Computed values

LiBiFe2O6 (space group Fdd2) by r2SCAN+U → atomic volume 11.8 Å3/atom
Na2MoTcO6 (space group P21/c) by r2SCAN+rVV10 → mass per unit volume 5.05 g/cm3, decomposition energy (negative if stable) 40 meV per atom, atomization energy per atom 5.26 eV atom⁻¹, density of states at the Fermi level 0.08 per eV per atom
LiCrO2 (space group Fd-3m) by HSE06 hybrid DFT → calculated band-gap energy 4.97 eV
Ac4Te5Se (space group P21/m) by r2SCAN+rVV10 → magnetization M 0.00 Bohr magnetons per atom
NaMn3O6 (space group P1) by DFT (PBE) → mass per unit volume 4.16 g/cm3, decomposition energy (negative if stable) 45 meV per atom, atomization energy per atom 4.86 eV atom⁻¹
NaCrF6 (space group R-3) by r2SCAN+U → ΔEf -2.55 eV atom⁻¹
AlSbO4 (space group P2/c) by DFT (PBE) → mass per unit volume 5.68 g/cm3, decomposition energy (negative if stable) 13 meV per atom, atomization energy per atom 5.12 eV atom⁻¹
CoBe5 (space group P-3m1) by r2SCAN meta-GGA → largest local moment 1.03 Bohr magnetons, magnetic polarization J 0.21 T, abs(P(EF)) 47 %, energy by which FM order is favored over the best competing order 3 meV per magnetic atom